Simulation summary

Within r2SCAN meta-GGA, Neᵢ in o-trizirconium tetranitride is found to have a binding energy E_b of one inserted Ne atom of -3.31 eV, a ΔV_rel(Ne_i) of 7.5 Å^3 and a M_tot(host cell + one Ne atom) − M_tot(host cell) of 0.00 Bohr magnetons.

Within r2SCAN meta-GGA, Neᵢ in Sc₅As₄Te in Immm is found to have a binding energy E_b of one inserted Ne atom of -3.81 eV, a ΔV_rel(Ne_i) of 19.4 Å^3 and a M_tot(host cell + one Ne atom) − M_tot(host cell) of 0.00 Bohr magnetons.

Within r2SCAN meta-GGA, Neᵢ in Ti₅Si₄ in P4₁2₁2 is found to have a binding energy E_b of one inserted Ne atom of -4.75 eV, a ΔV_rel(Ne_i) of 15.1 Å^3 and a M_tot(host cell + one Ne atom) − M_tot(host cell) of 0.00 Bohr magnetons.

Within r2SCAN meta-GGA, Neᵢ in Co₁₄Al in P4₂/mnm (remark: with the framework broken) is found to have a binding energy E_b of one inserted Ne atom of -6.30 eV.

Neᵢ in Ag₄Zn₃Al₂ in P-1 was studied in r2SCAN meta-GGA (remark: with one Zn atom pushed out of its site, with the framework broken), where its binding energy E_b of one inserted Ne atom equals -3.69 eV.

Neᵢ in GeAsTe₂ in P4/mmm was studied in r²SCAN+rVV10, where its binding energy E_b of one inserted Ne atom equals -1.58 eV, its ΔV_rel(Ne_i) equals 77.4 Å^3 and its M_tot(host cell + one Ne atom) − M_tot(host cell) equals 0.00 Bohr magnetons.

Within r2SCAN meta-GGA, Neᵢ in WCo₇ in P-6m2 (remark: with the framework broken) is found to have a binding energy E_b of one inserted Ne atom of -6.93 eV.

Within r2SCAN meta-GGA, Neᵢ in dinickel boride in I4/mcm (remark: with the framework broken) is found to have a binding energy E_b of one inserted Ne atom of -8.29 eV.

Neᵢ in AlGe in P-1 was studied in r2SCAN meta-GGA, where its binding energy E_b of one inserted Ne atom equals -1.82 eV, its ΔV_rel(Ne_i) equals 13.3 Å^3 and its M_tot(host cell + one Ne atom) − M_tot(host cell) equals 0.00 Bohr magnetons.

Within r2SCAN meta-GGA, Neᵢ in Mo₃Zn₃N in Fd-3m is found to have a binding energy E_b of one inserted Ne atom of -6.67 eV, a ΔV_rel(Ne_i) of 18.6 Å^3 and a M_tot(host cell + one Ne atom) − M_tot(host cell) of 0.00 Bohr magnetons.

Neᵢ in Ba₄AlSi₃ in Pmm2 was studied in r2SCAN meta-GGA, where its binding energy E_b of one inserted Ne atom equals -0.76 eV, its ΔV_rel(Ne_i) equals 17.4 Å^3 and its M_tot(host cell + one Ne atom) − M_tot(host cell) equals -0.01 Bohr magnetons.

Within r2SCAN meta-GGA, interstitial Ne in beta-Ga2Se3 in Cc is found to have a binding energy E_b of one inserted Ne atom of -1.02 eV, a ΔV_rel(Ne_i) of 25.9 Å^3 and a M_tot(host cell + one Ne atom) − M_tot(host cell) of 0.00 Bohr magnetons.